Computed values

| Compound | Theory | Shift in 2p binding energy of the Si atom on the left [eV] | Si 2p core-level shift of the right atom [eV] |
|---|---|---|---|
| dimerized Si surface with each dangling bond capped by Cl | VASP (PBE, initial state) | 0.58 | 0.58 |